First-principles data

| Compound | System | Functional | Remark | Δγ_GB (specific resistance change from the clean GB) [fΩ m²] | RA [fΩ m²] | Mean reflection coefficient for electrons [%] | Landauer conductance per unit area [×10¹⁵ S/m²] |
|---|---|---|---|---|---|---|---|
| Ni at the Σ13 (510)[001] symmetric tilt grain boundary in fcc Cu | substituting for Cu, 1.02 solute atoms per nm² | PBEsol + Landauer transport | the same calculation in r2SCAN missed its lab check on pure metals' clean boundaries; the solute hardly binds there; the solute's site lies off the boundary plane; may not be converged | 0.018 | 0.129 | 12.8 | 0.9878 |
| Ti substituting for Sc at the Σ11 (113)[1-10] symmetric tilt grain boundary in L12 Al3Sc | 0.9 solute atoms per nm² | LAK + Landauer transport | the same calculation in r2SCAN missed its lab check on pure metals' clean boundaries; may not be converged | -0.030 | 1.75 | 49.9 | 0.2859 |
| Sn at the Σ9 symmetric tilt GB in fcc Ir with boundary plane (114) and tilt axis [1-10] | on Ir sites, solute coverage 0.8 atoms/nm² | PBEsol + Landauer transport | the same calculation in r2SCAN missed its lab check on pure metals' clean boundaries; a lower structure may exist; may not be converged | -0.014 | 0.529 | 52.1 | 0.9863 |